- Ni(BF4)F (I-4): r²SCAN+U+rVV10 E_f -2.7 eV atom⁻¹
- Sr3ONF (Pnma): HSE E_f -2.2 eV atom⁻¹
- orthorhombic gadolinium scandate: BEEF-vdW E_f -3.5 eV atom⁻¹
- ThTa2 (P63/mmc, no. 194): r²SCAN E_f 0.1 eV atom⁻¹
- Fe3Ni4Al8 (Pm-3m, no. 221): r²SCAN E_f -0.5 eV atom⁻¹
- Sr4Ru7Sb8 (Pmma, no. 51): r²SCAN E_f -0.5 eV atom⁻¹
- HfGa23Al8Sb32 (Imm2, no. 44): r²SCAN+rVV10 E_f -0.2 eV atom⁻¹
- Ti2Mo6Al (P-3m1, no. 164): r²SCAN E_f -0.1 eV atom⁻¹